Simulation summary

bond-cleaving attack of HF, accompanied by HCl, on the Si–N bond of the Si3N4 cluster model Si(NHSiH3)2F-NHSiH3 in water, with 3 extra water molecules treated explicitly, 1 mol L⁻¹ preassembled etchant, via an associative pathway by ωB97M-V/SMD//B3LYP-D4 (remark: this method missed its lab check; ωB97M-V's Si-N barriers are far below those from measured etch rates) => Δ‡G at 25 °C (greatest increase from the reactants or any preceding local minimum) 46.4 kJ mol⁻¹, log10(k_Eyring/s⁻¹) per bond at 25 °C with 1 mol/L pre-associated etchant 4.7
one Hf atom on free-standing pristine monolayer 1T-PtS2 by HSE06+rVV10 on r2SCAN+rVV10 geometries (remark: not checked against measurements) => through-sheet diffusion barrier from the deepest site 3.00 eV
a 5-atom Ni cluster on Mo(110), lowest heaped or upright form by r2SCAN+rVV10 => shortest intracluster Ni–Ni distance 2.28 Å, shortest bond length to surface Mo 2.37 Å, Σq_Bader over the cluster atoms -1.38 e, ms of the cluster (Hirshfeld, net) 1.1 μ_B, adhesion energy relative to the free cluster frozen in its supported geometry (positive = bound) 12.54 eV
single In atom on freestanding 1T-ZrS2 monolayer with one S vacancy in the top S layer, adsorbed from above by r2SCAN+rVV10 => In Bader charge 0.39 e, distance of closest approach between In and S atoms 2.89 Å, distance of closest approach between In and Zr atoms 3.56 Å
beta-silicon nitride, Si-site Y, charge 0, spin 1/2, about Cs symmetry, nucleus: N with 3 Si at 1.71 to 1.74 Å, 2.71 Å from the atom with the most spin, mean of 2 alike by PBEsol on HSE06 geometries => ¹⁴N isotropic hyperfine coupling constant 0.32 MHz, axial part b of the ¹⁴N hyperfine interaction (A∥ = a_iso + 2b) 1.92 MHz, ¹⁴N quadrupole coupling constant e²qQ/h -2.02 MHz, net unpaired spin inside the atomic Voronoi polyhedron 0.033 electrons
Ir(111) with a quarter monolayer of O adsorbed at fcc hollows in a (2×2) pattern, Si atom (bonded to 2 N and 2 C) of intact adsorbed SiMe2(NMe2)2, adsorbed at an areal density of 0.98/nm² by PBEsol ΔSCF on r2SCAN+rVV10 geometries (remark: its lab check passed, but had no case like this; the hole is probably overscreened in this small cell) => binding energy Eb of the silicon 2p3/2 level with respect to the Fermi energy after calibration to one experimental line 100.91 eV
amorphous mixed oxide of indium, gallium and zinc in the atomic proportions 3:1:2, O atom (bonded to 1 In, 1 Ga and 1 Zn; 2.38 Å from the defect) at an O vacancy holding two H (charge 0; as two H on metals; the missing O was bonded to 2 In, 1 Ga and 1 Zn; nearest metals In at 2.1 Å, In at 2.1 Å, Ga at 2.3 Å, Zn at 2.8 Å and Ga at 3.3 Å) by HSE06 on r2SCAN geometries (remark: such values missed their lab check; a learned potential made the glass; includes a lasting rearrangement of the glass) => C_Q (e²qQ/h) of ¹⁷O 5.70 MHz
free-standing (001) slab of polar orthorhombic (Pca21) HfO2 with 6 cation layers, biaxially strained by +3%, bare surfaces, polar axis [001], surface polarity assigned as cut by r2SCAN+rVV10 (remark: not checked against measurements; the film left that phase as it relaxed, and what it became depends on the search) => cation-plane spacing d(1–2), numbered inwards from the face at the positive end of the polarisation 2.176 Å, cation-plane spacing d(2–3), numbered inwards from the face at the positive end of the polarisation 2.773 Å, cation-plane spacing d(3–4), numbered inwards from the face at the positive end of the polarisation 2.222 Å, cation-plane spacing d(4–5), numbered inwards from the face at the positive end of the polarisation 2.773 Å, cation-plane spacing d(5–6), numbered inwards from the face at the positive end of the polarisation 2.176 Å
zincblende indium arsenide, In-site Hf, atoms exchanged with reservoirs of the pure elements by rev-vdW-DF2 with HSE06 band edges (remark: not checked against measurements) => energy of defect formation with the Fermi level at the gap centre -0.42 eV, ground-state defect charge for EF − EV = Eg/2 1 e
Si (silicon) (space group Fd-3m), ordered B-for-Si substitution (1 per 8 Si sites), charge-neutral Si7B cell with P-43m symmetry, sheared on the (111) plane in the [11-2] direction, remaining stresses relaxed to zero by r2SCAN => bond length d of the most stretched Si–Si pair at a shear strain of 17.5% 2.401 Å, bond length d of the most stretched Si–Si pair at a shear strain of 21% 2.415 Å, bond length d of the most stretched Si–Si pair at a shear strain of 24.5% 2.433 Å, bond length d of the most stretched Si–Si pair at a shear strain of 28% 2.456 Å, bond length d of the most stretched Si–Si pair at a shear strain of 31.5% 2.473 Å, bond length d of the most stretched Si–Si pair at a shear strain of 35% 2.528 Å
reaction 21/4 RhSi(s) + RhF6(g) → 5/4 Rh5Si3(s) + 3/2 SiF4(g) by r2SCAN+rVV10//rev-vdW-DF2 (remark: this method missed its lab check, putting depositions too far uphill) => electronic energy change of the reaction, ΔE -14.21 eV, ΔG at 200 °C with each gas at 1 bar -14.65 eV, ΔG at 300 °C with each gas at 1 bar -14.74 eV, ΔG at 400 °C with each gas at 1 bar -14.84 eV
Sn_Zn + H near the interface of amorphous Al2O3 on amorphous InGaZn4O7, 6.8 angstroms inside the InGaZn4O7 (amorphous) from interface 1 by TASK (remark: one site in one model; one charge is only metastable; the glass itself may hold the carrier; the same calculation in HSE06 missed its lab check) => +3/+2 trap level above the valence band edge of amorphous InGaZn4O7 2.43 eV
wurtzite GaN (space group P63mc), Cr on Ga's site, charge 0, spin 3/2, about C1 symmetry, nucleus: Ga with 4 N at 1.94 to 1.96 Å, 3.21 Å from the atom with the most spin by DD-PBE0 on HSE06 geometries => ⁶⁹Ga quadrupolar coupling constant CQ -3.26 MHz, net unpaired spin inside the atomic Voronoi polyhedron 0.007 electrons
ScSi (scandium monosilicide) (space group Cmcm), Si vacancy by RPBE + transition-state theory with r2SCAN vibrations (remark: the same calculation in r2SCAN missed its lab check on diffusion in compounds; a lower path may exist) => base-10 logarithm of the a-axis defect diffusivity in cm²/s at 300 °C -32.2
a-SiO2 with a surface OH coverage of 4.1 per nm², reaction O-[C3H9Si]* + Ru(acac)2(CO)2 → O-Ru(acac)(CO)2* + [C3H9Si]acac (Ru(acac)2(CO)2 = bis(acetylacetonato)dicarbonylruthenium) at a full inhibitor layer of (dimethylamino)trimethylsilane (bound by SiMe3(NMe2) + H* → SiC3H9* + C2H7N; 2.8 per nm²), less one molecule per cell,, 1.45 nm² surface unit cell by ωB97M-V//r2SCAN+rVV10 (remark: not checked against measurements; a higher saddle may lie on the way; crowded by its periodic images; one patch of a glass that a learned potential made; the slab has a lower form) => activation barrier from the adsorbed state 2.81 eV
gas-phase reaction SnH2 → Sn + H2 by PBE0-D3(BJ) (remark: not checked against measurements; spin-orbit coupling is treated only roughly) => reaction enthalpy at 298 K 60.4 kJ mol⁻¹, ΔS of reaction at T = 298 K and p = 1 bar 69 J/(mol K)
surface reaction SiH2I2_ads → SiH2I_ads + I_ads on single-crystal Cu(111) by harmonic transition-state theory on r2SCAN+rVV10//rev-vdW-DF2 (remark: the same calculation in rev-vdW-DF2 missed its lab check on barriers; an adsorbate has partly split; it probably has a faster way to split) => log10(kf/s⁻¹) at 200 °C 11.9, log10(kf/s⁻¹) at 300 °C 12.0, log10(kf/s⁻¹) at 400 °C 12.0
gas-to-solid reaction forming one WSi2(s) from WCl6(g) and 5 SiH4(g), with 3 SiCl2(g) and 10 H2(g) as by-products by optB88-vdW//rev-vdW-DF2 (remark: this method missed its lab check, putting depositions too far uphill) => electronic energy change of the reaction, ΔE 0.00 eV, ΔG at 200 °C with each gas at 1 bar -4.60 eV, ΔG at 300 °C with each gas at 1 bar -5.47 eV, ΔG at 400 °C with each gas at 1 bar -6.35 eV
wurtzite cadmium sulphide (space group P63mc), C in an interstitial position by r2SCAN+rVV10 with HSE06 band edges (remark: a lower state may be missing; a charge may not be stable; an unsure finite-size correction) => (4+/3+) defect level above the top of the valence band 0.16 eV, (4+/3+) defect level below the bottom of the conduction band 2.07 eV
gas-phase dissociation Al(nPr)Cl2 → AlCl2 + nPr by PBE0-D3(BJ)//ωB97X-D3(BJ) (remark: not checked against measurements) => 0 K bond dissociation energy 3.22 eV
reactant complex of the gas-phase oxidative addition RhCp(CO) + H2O → RhHCp(OH)(CO), singlet state by PBE0-D3(BJ)//ωB97X-D3(BJ) (remark: not checked against measurements) => H(298 K) − ΣH(free reactants, 298 K) -71.3 kJ mol⁻¹
a-InGaZnO4 (cooling rate 3 K/ps), Zn atom (neighbours O at 1.93, 1.99 and 2.00 Å; H at 1.66 Å; nearest metal Zn at 2.58 Å; 1.66 Å from the defect) at an O vacancy holding one H (charge -1; as H on metal; the missing O was bonded to 1 In, 1 Ga and 1 Zn; nearest metals In at 1.7 Å, Ga at 1.8 Å, Zn at 2.1 Å, Zn at 2.8 Å and Ga at 3.1 Å) by r2SCAN (remark: not checked against measurements; a learned potential made the glass; metals trap two of the electrons, and in HSE06 such forms are almost never as stable as charge +1; without the cell's charged background, about 0.2 eV higher per unit of positive charge; with the core hole its sign may differ) => initial-state chemical shift of the Zn 1s binding energy from its mean in the defect-free film 0.43 eV, ΔEB(Zn 1s, initial state) with respect to the same site in the defect-free cell 0.15 eV
regular Ga–O bond near the interface between amorphous InGaZn4O7 and amorphous HfO2 on top of it, 2.1 Å into the amorphous InGaZn4O7 from interface 1, total charge 0, reaction: Ga-O + H2 → Ga-H + H-O by r2SCAN (remark: one path at one site in one model; the products have a lower arrangement; not checked against measurements) => activation energy of the reverse reaction 0.32 eV, reaction energy -0.06 eV
bare W(110) surface, ordered monolayer of the carboxylic acid C7H6O2 (R-COOH → RCOO* + ½ H2, R = phenyl), Γ = 4.72 molecules nm⁻², 2/cell by optB88-vdW on rev-vdW-DF2 geometries (remark: not checked against measurements; noisy by about 0.05 eV) => surface work function prior to functionalisation 5.05 eV